## Pt (platinum) (Fm-3m), self-supporting film (orientation (111), thickness 1.81 nm), 8-layer slab
r²SCAN on rescaled PBEsol geometries results
remark: not checked against measurements
excess energy over the bulk crystal (0 K): 0.177 eV/atom
excess energy per nominal surface area (0 K): 1.69 J/m²

## MoP (molybdenum phosphide) (P-6m2), free-standing [2-1-10] nanowire (d = 0.95 nm), Mo8P8 per period, 16 atoms in total
r2SCAN results
remark: not checked against measurements; magnetic here, unlike the bulk, perhaps spuriously
excess energy over the bulk crystal (0 K): 0.956 eV/atom
excess energy per nominal surface area (0 K): 2.53 J/m²

## Ir (Fm-3m), free-standing 0.22 nm thick (111) film, 1 atomic layer
RPBE on rescaled r²SCAN geometries results
remark: not checked against measurements; the relaxation wasn't fully converged
excess energy over the bulk crystal (0 K): 1.817 eV/atom
excess energy per nominal surface area (0 K): 2.22 J/m²

## RuAl (ruthenium aluminide) (Pm-3m), free-standing [110] nanowire (d = 0.57 nm), Al4Ru4 per period, 8 atoms in total
PBEsol on rescaled r²SCAN geometries results
remark: not checked against measurements
excess energy over the bulk crystal (0 K): 1.698 eV/atom
excess energy per nominal surface area (0 K): 2.91 J/m²

## WC (tungsten carbide) (P-6m2), self-supporting film (orientation (11-20), thickness 0.44 nm), 3-layer slab
r2SCAN results
remark: not checked against measurements; magnetic here, unlike the bulk, perhaps spuriously
excess energy over the bulk crystal (0 K): 1.209 eV/atom
excess energy per nominal surface area (0 K): 4.05 J/m²

## PtSi (Pnma), free-standing 0.64 nm diameter [100] nanowire, 12 atoms per repeat, as Pt6Si6
PBEsol on rescaled r²SCAN geometries results
remark: not checked against measurements; partly reconstructed from the ideal cut
excess energy over the bulk crystal (0 K): 0.976 eV/atom
excess energy per nominal surface area (0 K): 1.67 J/m²

## RhAl (Pm-3m), free-standing 0.81 nm diameter [111] nanowire, 20 atoms per repeat, as Al10Rh10
PBEsol on rescaled r²SCAN geometries results
remark: not checked against measurements
excess energy over the bulk crystal (0 K): 1.011 eV/atom
excess energy per nominal surface area (0 K): 2.49 J/m²

## Al3Sc (Pm-3m), free-standing 2.16 nm diameter [100] nanowire, 88 atoms per repeat, as Al66Sc22
RPBE on rescaled r²SCAN geometries results
remark: not checked against measurements
excess energy over the bulk crystal (0 K): 0.274 eV/atom
excess energy per nominal surface area (0 K): 1.36 J/m²